DFT results

With GGA-PBEsol, we obtain for a lone Mn adatom at a step of Cu(100) whose edge runs along a close-packed row (remark: the same calculation in r2SCAN+rVV10 missed its lab check on metal adatoms) an E$_{ads}$(step foot) relative to the gas-phase atom (negative = exothermic) of -3.591 eV.
Calculations on a lone rhodium adatom at an A step on Rh(111) whose edge has tin in every second site with RPBE (remark: the same calculation in r2SCAN+rVV10 missed its lab check on metal adatoms; the added element's arrangement is assumed) yield an E$_{ads}$(step foot) relative to the gas-phase atom (negative = exothermic) of -4.612 eV.
With r2SCAN+rVV10, we obtain for a single Ir adatom at an A step (with a square microfacet), with Mn in every second site of its edge, of Ir(111) (remark: this method missed its lab check on metal adatoms; the adatom is metastable, as it's lower once it enters or rearranges the surface; the added element's arrangement is assumed) an E$_{ads}$(step foot) relative to the gas-phase atom (negative = exothermic) of -7.019 eV.
With RPBE, we obtain for a lone Ag adatom at a step of Mo(110) whose edge runs along a close-packed row (remark: the same calculation in r2SCAN+rVV10 missed its lab check on metal adatoms) an E$_{ads}$(step foot) relative to the gas-phase atom (negative = exothermic) of -2.506 eV.
Calculations on a single ruthenium adatom at a B step with a triangular microfacet on Ru(0001), with In in every third edge site with RPBE (remark: the same calculation in r2SCAN+rVV10 missed its lab check on metal adatoms; the adatom is metastable, as it's lower once it enters or rearranges the surface; functionals disagree on its spin; the added element's arrangement is assumed) yield an E$_{ads}$(step foot) relative to the gas-phase atom (negative = exothermic) of -5.141 eV.
Calculations on an Ag adatom at a close-packed step edge on Ag(100) with GGA-PBEsol (remark: the same calculation in r2SCAN+rVV10 missed its lab check on metal adatoms) yield an E$_{ads}$(step foot) relative to the gas-phase atom (negative = exothermic) of -2.834 eV.